## amorphous Si3N4 with 4.3 NH2 and 4.3 NH per nm², reaction Ru(tmm)(CO)3 → Ru(tmm)(CO)2* + CO (Ru(tmm)(CO)3 = tricarbonyl(trimethylenemethane)ruthenium) at a full inhibitor layer of pinacolborane (bound by HBpin + H* → BC6H12O2* + H2; 1.7 per nm²), less one molecule per cell,, 1.16 nm² cell, gas at 10 Pa
transition-state theory on HSE06-D3(BJ)//r2SCAN+rVV10 results
remark: not checked against measurements; its edge-sharing tetrahedra may be unusually reactive; one patch of a glass that a learned potential made; the slab has a lower form; with estimated vibrations
k$_{B}$ T² d ln k$_{des}$/dT for the gaseous product at 250 °C: 0.28 eV
log10(k$_{des}$/s⁻¹) of the gaseous product at 250 °C: 11.5

## bare β-Mo2N(001), reaction MoO2Cl2 → MoO2Cl* + Cl*, 1.44 nm² cell, gas at 10 Pa
transition-state theory on r2SCAN+rVV10 results
remark: this method missed its lab check on sticking probabilities; its electronic state is in doubt; r2SCAN+rVV10's magnetism here may be an artefact; the product can fall back, so it assumes a further step that takes 1 s; the slab has a lower form
lg(r$_{net}$ / s⁻¹) per site, competing pathways excluded, T = 150 °C: -3.4
lg(r$_{net}$ / s⁻¹) per site, competing pathways excluded, T = 250 °C: -2.6
lg(r$_{net}$ / s⁻¹) per site, competing pathways excluded, T = 350 °C: -2.1
lg(r$_{net}$ / s⁻¹) per site, competing pathways excluded, T = 450 °C: -1.7

## amorphous HfO$_{2}$ surface with an OH density of 6.7 nm⁻², reaction Hf(NMe2)4 → HfC8H24N4(H)* (in which the surface's O-H bond parts, with what it took from the surface in brackets; Hf(NMe2)4 = tetrakis(dimethylamido)hafnium) at a full inhibitor layer of imidazole (bound by imidazole + OH* → C3H3N2* + H2O; 3.3 per nm²), less one molecule per cell,, slab cell with a surface area of 1.19 nm²
HSE06-D3(BJ)//r2SCAN+rVV10 results
remark: not checked against measurements; from a constrained structure, not a true saddle; one patch of a glass that a learned potential made
transition-state energy relative to the separated reactants: -1.63 eV

## Cu2O(100) with 5.6 bridging OH per nm² (a model of copper's native oxide), carrying the product of Ru(C6H6)(chd) → C12H13Ru* + H* (by C-H scission, and then H2O leaves to the gas, taking the surface's OH with it), reaction Ru(chd)(C6H5)* + H2 → RuH(C6H5)(chd·H)*, slab cell with a surface area of 1.43 nm²
HSE06-D3(BJ)//r2SCAN+rVV10 results
remark: not checked against measurements; the precursor's own reaction is doubtful
ΔE$_{r}$ for forming the adsorbed products from the non-interacting reactants, with the surface annealed: -0.38 eV

## amorphous SiO2 with 4.1 OH per nm², reaction O-H* + Ru(EtCp)2 → O-Ru(EtCp)* + EtCpH (Ru(EtCp)2 = bis(ethylcyclopentadienyl)ruthenium) at a full inhibitor layer of tris(dimethylamino)(methyl)silane (bound by SiMe(NMe2)3 + H* → SiC5H15N2* + C2H7N; 1.4 per nm²), 1.45 nm² cell, gas at 10 Pa
transition-state theory on rev-vdW-DF2//r2SCAN+rVV10 results
remark: not checked against measurements; one patch of a glass that a learned potential made; the slab has a lower form; with estimated vibrations
lg(r$_{net}$ / s⁻¹) per site, competing pathways excluded, T = 150 °C: -24.5
lg(r$_{net}$ / s⁻¹) per site, competing pathways excluded, T = 250 °C: -20.5

## clean (110) facet of W, reaction [C4H9S]* + W(CO)6 → [C4H9S]W(CO)5* + CO at a full inhibitor layer of butanethiol (bound by BuSH → C4H9S* + ½ H2; 6.1 per nm²), less one molecule per cell,, slab cell with a surface area of 1.48 nm²
rev-vdW-DF2//r2SCAN+rVV10 results
remark: not checked against measurements; the reference layer relaxed to a lower form; the top may be a constrained point on the way into the layer
transition-state energy relative to the separated reactants: 1.77 eV

## amorphous MoO3 with 4.1 OH per nm² (a model of molybdenum's native oxide), carrying the product of Ru(cymene)(chd) → Ru(cymene)* + chd, H2 adsorbed, slab cell with a surface area of 1.46 nm²
HSE06-D3(BJ)//r2SCAN+rVV10 results
remark: not checked against measurements; includes a rearrangement of the surface; one patch of a glass that a learned potential made; the precursor's own reaction is doubtful
adsorption energy of the intact molecule, negative when bound: -0.73 eV

## clean (111) facet of Cu, reaction C4H3S* + H2 → thiophene + H* at a full inhibitor layer of thiophene (bound by thiophene → C4H3S* + ½ H2; 4.7 per nm²), 1.48 nm² supercell, gas pressure 10 Pa
transition-state theory on r2SCAN+rVV10 results
remark: this method missed its lab check on layers' densities and losses
log10(k$_{des}$/s⁻¹) of the gaseous product at 250 °C: 9.9
log10 of the reactive sticking probability at 250 °C: -11.8

## bare Co(0001), reaction CoCp(CO)2 → Co(C5H5)(CO)* + CO* (CoCp(CO)2 = dicarbonyl(cyclopentadienyl)cobalt) at a full inhibitor layer of acetylacetone (enol) (bound by Hacac → C5H7O2* + ½ H2; 2.7 per nm²), less one molecule per cell,, 1.47 nm² cell, gas at 10 Pa
transition-state theory on optB88-vdW//r2SCAN+rVV10 results
remark: not checked against measurements; a structure isn't fully relaxed; from a constrained structure, not a true saddle; the product can fall back, so it assumes a further step that takes 1 s; with estimated vibrations
lg(r$_{net}$ / s⁻¹) per site, competing pathways excluded, T = 150 °C: -2.6
lg(r$_{net}$ / s⁻¹) per site, competing pathways excluded, T = 250 °C: -2.1
lg(r$_{net}$ / s⁻¹) per site, competing pathways excluded, T = 350 °C: -1.7

## clean TiC (100) facet, reaction HfCp(NMe2)3 → Hf(C5H5)(NMe2)2* + NMe2* (HfCp(NMe2)3 = (cyclopentadienyl)tris(dimethylamido)hafnium), slab cell with a surface area of 1.21 nm²
RPBE//r2SCAN+rVV10 results
remark: not checked against measurements
reaction energy to the adsorbed products, relative to the separated reactants: 1.77 eV

## bare Ru(0001), reaction [C6H6O3P]* + Ru(tmm)(CO)3 → [C6H6O3P]Ru(tmm)(CO)2* + CO (Ru(tmm)(CO)3 = tricarbonyl(trimethylenemethane)ruthenium) at a full inhibitor layer of phenylphosphonic acid (bound by PhPO3H2 → PC6H6O3* + ½ H2; 1.9 per nm²), 1.57 nm² cell
r2SCAN+rVV10 results
transition-state Ru–O distance (reacting atoms): 2.62 Å
transition-state Ru–C distance (reacting atoms): 2.66 Å

## bare C54-TiSi2(001), reaction C2H3O2* + H2O → AcOH + OH* at a full inhibitor layer of acetic acid (bound by AcOH → C2H3O2* + H*; 3.2 per nm²), 1.57 nm² cell
r2SCAN+rVV10 results
remark: this method missed its lab check on layers' densities and losses; the slab has a lower form
transition-state energy relative to the separated reactants: -0.17 eV
reaction energy to the adsorbed products, relative to the separated reactants: -0.40 eV
reaction energy between isolated reactants and isolated products: 1.01 eV
byproduct desorption energy, E$_{des}$: 1.41 eV

## dimerized (100) face of Si$_{0.5}$Ge$_{0.5}$ (2×1 reconstruction, every dimer atom singly H-terminated), reaction Si3H8 → SiH(SiH3)2* + H* (opening one of the surface's Si-Ge bonds), 1.22 nm² supercell, gas pressure 10 Pa
transition-state theory on optB88-vdW//r2SCAN+rVV10 results
remark: r2SCAN+rVV10 missed its lab check on sticking probabilities; one random arrangement of the alloy; with estimated vibrations
log10 of the rate constant from the adsorbed state in s⁻¹ at 250 °C: -4.7

## amorphous Al$_{2}$O$_{3}$ surface with an OH density of 7.2 nm⁻², reaction O-H* + SiH2Cl2 → O-SiH2Cl* + HCl, slab cell with a surface area of 1.11 nm²
r2SCAN+rVV10 results
remark: this method missed its lab check on barriers; a lower path may exist; an adduct forms first, over the path's highest saddle; one patch of a glass that a learned potential made; other bonds change too; the saddle covers only part of the step; the slab has a lower form
transition-state energy (relative to the separated reactants, after an earlier step): -0.92 eV

## hydroxylated wurtzite ZnO(0001), with 5.6 bridging OH per nm², reaction O-H* + Hf(NMe2)4 → O-Hf(NMe2)3* + HNMe2 (Hf(NMe2)4 = tetrakis(dimethylamido)hafnium) at a full inhibitor layer of (dimethylamino)trimethylsilane (bound by SiMe3(NMe2) + H* → SiC3H9* + C2H7N; 2.8 per nm²), less one molecule per cell,, 1.44 nm² cell, gas at 10 Pa
transition-state theory on r2SCAN+rVV10 results
remark: not checked against measurements; other bonds change too; the polar slab has an unscreened field; with estimated vibrations
Arrhenius parameter E$_{a}$ for the rate constant from the adsorbed state at 250 °C: 0.65 eV
log10 of the prefactor of the reaction from the adsorbed state in s⁻¹ at 250 °C: 13.1
log10 of the rate constant from the adsorbed state in s⁻¹ at 250 °C: 6.8
log10 of the backward rate constant (s⁻¹) at 250 °C: 9.4
log10 of the reactive sticking probability at 250 °C: -0.1

## disordered RuO2 layer on Ru(0001), with 3.8 OH per nm² (a model of ruthenium's native oxide), reaction Hf(NEtMe)4 → C12H31HfN4* + H* (by C-H scission; Hf(NEtMe)4 = tetrakis(ethylmethylamido)hafnium), 1.57 nm² cell, gas at 10 Pa
transition-state theory on r2SCAN+rVV10 results
remark: this method missed its lab check on sticking probabilities; a lower, reacted state exists; a structure isn't fully relaxed; includes a change of the surface's moments; includes a rearrangement of the surface; one patch of a glass that a learned potential made
log10 of the prefactor of the reaction from the adsorbed state in s⁻¹ at 250 °C: 12.7
log10 of the rate constant from the adsorbed state in s⁻¹ at 250 °C: 11.5

## amorphous TiO$_{2}$ surface with an OH density of 4.1 nm⁻², reaction Ru(acac)2(CO)2 → Ru(acac)(CO)2* + acac* (Ru(acac)2(CO)2 = bis(acetylacetonato)dicarbonylruthenium), 1.46 nm² supercell, gas pressure 10 Pa
transition-state theory on r2SCAN+rVV10 results
remark: this method missed its lab check on sticking probabilities; a lower, reacted state exists; one patch of a glass that a learned potential made; the product can fall back, so it assumes a further step that takes 1 s; the saddle may be that of another motion
lg(r$_{net}$ / s⁻¹) per site, competing pathways excluded, T = 150 °C: -5.6
lg(r$_{net}$ / s⁻¹) per site, competing pathways excluded, T = 250 °C: -7.9
lg(r$_{net}$ / s⁻¹) per site, competing pathways excluded, T = 350 °C: -9.4
lg(r$_{net}$ / s⁻¹) per site, competing pathways excluded, T = 450 °C: -10.5

## wurtzite CoO(0001) with 5.7 bridging OH per nm² (a model of cobalt's native oxide), bis(ethylcyclopentadienyl)ruthenium adsorbed on a full inhibitor layer of 3-hexyne (bound by hexyne + H* → C6H11*; 2.8 per nm²), 1.40 nm² cell
optB88-vdW//r2SCAN+rVV10 results
remark: not checked against measurements; this method nearly closes the oxide's gap
adsorption energy of the intact molecule, negative when bound: -0.86 eV

## clean TiN (100) facet, reaction [CH3O3S]* + MoCl5 → Cl* + [CH3O3S]MoCl4* at a full inhibitor layer of methanesulfonic acid (bound by MeSO3H → CH3SO3* + ½ H2; 5.6 per nm²), 1.78 nm² supercell, gas pressure 10 Pa
transition-state theory on optB88-vdW//r2SCAN+rVV10 results
remark: not checked against measurements; from a constrained structure, not a true saddle; the adsorbed precursor is ionized, so this holds only at about one per cell; with estimated vibrations
Arrhenius parameter E$_{a}$ for the rate constant from the adsorbed state at 400 °C: 4.64 eV
log10 of the rate constant from the adsorbed state in s⁻¹ at 400 °C: -23.9

## a-WO$_{3}$ with 4.1 OH/nm² (W native oxide model), reaction C5H13O2Si* + H* → C3H8 + C2H6O2Si* at a full inhibitor layer of trimethoxy(propyl)silane (bound by Si(nPr)(OMe)3 + H* → SiC5H13O2* + CH4O; 2.0 per nm²), slab cell with a surface area of 1.46 nm²
HSE06-D3(BJ)//r2SCAN+rVV10 results
remark: r2SCAN+rVV10 missed its lab check on layers' densities and losses; one patch of a glass that a learned potential made
E$_{rxn}$, adsorbed final state: 1.61 eV

## clean (110) facet of Mo, reaction MoO2Cl2 → MoO2Cl* + Cl* at a full inhibitor layer of CF3C2H4SH (bound by CF3C2H4SH → C3H4SF3* + ½ H2; 5.9 per nm²), less one molecule per cell,, slab cell with a surface area of 1.54 nm²
rev-vdW-DF2//r2SCAN+rVV10 results
remark: not checked against measurements; the reference layer relaxed to a lower form
reaction energy to the adsorbed products, relative to the separated reactants: -2.39 eV

## bare Mo(110) versus aminated monoclinic HfO2(001), with 3.8 bridging NH2 and 3.8 bridging OH per nm², initial uptake of MoO2Cl2 with no inhibitor, 10 Pa precursor partial pressure
transition-state theory on r2SCAN+rVV10 (no better than guessing on published processes) results
remark: this method missed its lab check on sticking probabilities; first steps on ideal surfaces, not a film's selectivity; the slab has a lower form; this approach missed its lab check on selectivity; uptake on Mo(110) may be too high; uptake on nitrided HfO2 may be too high
log10 of the uptake rate on Mo(110) over that on nitrided HfO2 (250 °C): 0.0
log10 of the uptake rate on Mo(110) over that on nitrided HfO2 (400 °C): 0.0
log10 of the uptake rate on Mo(110) over that on nitrided HfO2 (550 °C): 0.3

## bare Ir(111), MoCl5 adsorbed on a full inhibitor layer of (dimethylamino)trimethylsilane (bound by SiMe3(NMe2) → SiC5H14N* + ½ H2; 1.9 per nm²), less one molecule per cell,, 1.59 nm² cell
transition-state theory on r2SCAN+rVV10 results
remark: not checked against measurements; with estimated vibrations
activation energy for molecular desorption from the Arrhenius equation at 400 °C: 4.28 eV
base-10 logarithm of the Arrhenius A factor for non-dissociative desorption in s⁻¹ at 400 °C: 19.1
log10 of the molecular desorption rate constant in s⁻¹ at 250 °C: -22.2
log10 of the molecular desorption rate constant in s⁻¹ at 400 °C: -13.0
log10 of the molecular desorption rate constant in s⁻¹ at 550 °C: -7.2